Simulation summary

Crystal  Space group  System  Theory  Remark  Result
KAg3Te2 (1 1 0) surface  #12  8.6-Å-thick slab  HSE  -  electron affinity χ 2.86 eV
Hf3Ta3W2C8  #10  -  v2-sregTM  -  density of states within about 0.4 eV of the Fermi energy 0.297 states/eV per atom
CuC4NH3I  #2  nanosheet, 1L nanosheet  DFT-LDA  -  electron affinity χ 3.85 eV
α-MoB2  P6/mmm  neutral C interstitial, 24-atom cell, Mo-rich  AM05  doubtful: it includes the strain energy of another functional's geometry  E_f 4.44 eV
La4Cu3Bi8  #115  neutral Va_{Cu} (site 1 of 3), 30-site supercell, all Δμ = 0 relative to the elemental phases  r²SCAN  -  E_f -0.20 eV
Al4CO4  Cmc21  Nb substituting for Al (site 3 of 3), 4.17% Nb  HSE  doubtful: differences from other cells or methods may come from unequal k-meshes, smearings or other settings  maximum atom-resolved spin moment 0.895 μ_B
Na3NbSe4  #217  neutral Va_{Na}, supercell of 32 atoms  HSE  -  calculated largest E_g near the Fermi energy 2.015 eV
SrSiAs2O8 (1 0 0) surface  #12  3.9-Å-thick slab  r2SCAN+D4  -  surface formation energy 1.97 J m⁻²
YSc4  I4/mmm  neutral Sc vacancy (next to 12 Sc), 25-atom cell  HSE  -  density of states within about 0.4 eV of the Fermi energy 1.405 states/eV per atom
In2AlNP2 (0 1 0) surface  #44  9.8-Å-thick slab  r²SCAN  -  electron affinity χ 4.29 eV
KCrS2O8  #147  -  GW (G₀W₀@r2SCAN)  -  calculated largest E_g near the Fermi energy 5.881 eV; calculated HOMO-LUMO gap 5.881 eV
Ru2RhAl3  P4/mmm  -  r²SCAN  -  lattice parameter along the a axis 2.979 Å; unit-cell parameter c 8.951 Å
Cu5NiAl6  #10  -  MACE-MPA-0 (machine-learned potential)  doubtful: it relaxed to a cell whose proportions differ from the given one's by over 8%  incompressibility 127 GPa
Cu3Nb2O8  #2  -  Hartree-Fock  not the ground state  calculated HOMO-LUMO gap 13.45 eV
Ta2NbIn2S6  #5  P_{S}, 1/18 substitution  GGA-PBEsol  -  density of states within about 0.4 eV of the Fermi energy 0.342 states/eV per atom
CsSbF4 (1 0 0) surface  #5  11.3-Å-thick slab  HSE  -  calculated band-gap energy 5.70 eV
CdSn7O8  #25  -  HSE  doubtful: it includes the strain energy of another functional's geometry  E_form -1.15 eV atom⁻¹
CaIn3Bi2 (1 1 0) surface  #15  11.2-Å-thick slab  HISS  -  density of states within about 0.2 eV of the Fermi energy 0.176 states/eV per atom
LaYSbO2 (1 0 0) surface  #107  5.9-Å-thick slab  MACE-MPA-0 (machine-learned potential)  -  surface formation energy 0.70 J m⁻²
NbRu5Si4 (1 1 0) surface  #123  6.2-Å-thick slab  HSE  -  calculated band-gap energy 0.00 eV
Ti3Hf2C2N3  #44  neutral Va_{N} (site 2 of 3), 50-site supercell, all Δμ = 0 relative to the elemental phases  r²SCAN  -  E_f 2.95 eV
MoRh4Pt4  I4/mmm  (100) surface, 8.2 Å film  r²SCAN  -  mean nearest-neighbour (NN) spacing 2.649 Å; film thickness measured between the outermost atomic centers 6.747 Å; minimum atomic pair distance r_min 2.603 Å
ordered BiAsSe2Te0.5S0.5  #10  -  MS0  doubtful: it includes the strain energy of another functional's geometry  mixing enthalpy with respect to R-3m BiAsSe2Te and R-3m BiAsSe2S 11.20 meV/atom
HfZr2Rh3 (0 0 1) surface  #71  14.9-Å-thick slab  r²SCAN  -  work function φ 3.93 eV